Computed values

Within vdW-DF-cx, VSn₂Se₆ in R3̄ (remark: not the ground state; doubtful: it includes the strain energy of another functional's geometry) is found to have an energy of formation of -0.5 eV/atom.

Within AM05, CuNiSn in P42/mmc (remark: doubtful: it includes the strain energy of another functional's geometry) is found to have an energy of formation of -0.1 eV/atom.

Ti₄Si₃GeS₄ in I4̄2m was studied in AM05 (remark: doubtful: it includes the strain energy of another functional's geometry), where its energy of formation equals -1.1 eV/atom.

Within PBEsol, Sr₂CaWO₆ in C2/m is found to have an energy of formation of -2.9 eV/atom.

Within rVV10, Hf3PtSe6Te2 in P2/m is found to have an energy of formation of -0.9 eV/atom.

Within r²SCAN+rVV10, Zr₃Nb₃Ir₂ in R32 (remark: doubtful: it includes the strain energy of another functional's geometry) is found to have an energy of formation of -0.5 eV/atom.

Hf3NbNi2 in Fmm2 was studied in PET-OMat-S (machine-learned potential), where its energy of formation equals -0.3 eV/atom.

Ca₂PtO₄ in Cmmm was studied in MACE-MPA-0 (machine-learned potential), where its energy of formation equals -2.2 eV/atom.

As measured, LaAsO4 (P21/c) has a formation enthalpy of -1556.9 kJ/mol (298 K). scheelite-type LaAsO₄ was studied in WC, where its energy of formation equals -2.3 eV/atom.

Within r²SCAN, Cu₂Ga₂Sn in P3̄m1 is found to have an energy of formation of 0.1 eV/atom.

Within HSE06, Fe₃Pt₃Sb₂As in P6̄ is found to have an energy of formation of -0.2 eV/atom.

Within r²SCAN, Sr2AuN in R-3m is found to have an energy of formation of -0.8 eV/atom.